Calculated properties

interstitial H near the interface of amorphous Al2O3 on amorphous InGa3Zn2O8, 5.7 Å into the amorphous Al2O3 from interface 2, bonded to 1 O at charge +1, bonded to 2 Al at charge -1 | DFT-HSE06 (remark: one site in one model; one charge is only metastable; this method missed its lab check) | thermodynamic transition level ε(+1/0) relative to the valence band maximum of amorphous InGa3Zn2O8: 5.65 eV | energy from the +1/0 transition level up to the amorphous InGa3Zn2O8 CBM: -2.79 eV | thermodynamic transition level ε(+1/0) relative to the valence band maximum of amorphous Al2O3: 5.38 eV | energy from the +1/0 transition level up to the amorphous Al2O3 CBM: 0.06 eV
oxygen vacancy near the a-HfO2/a-InGa3Zn2O8 interface, site in the amorphous HfO2 film, 0.1 Å off interface 2, bonds to 2 hafnium, 1 indium and 1 zinc | DFT-r2SCAN (remark: one site in one model; one charge is only metastable; the defect moves or rebonds away from this site; not converged with the cell's size; a lower structure may be missing; the same calculation in HSE06 missed its lab check) | thermodynamic transition level ε(+2/+1) relative to the valence band maximum of amorphous InGa3Zn2O8: 3.52 eV | thermodynamic transition level ε(+2/0) relative to the valence band maximum of amorphous InGa3Zn2O8: 2.63 eV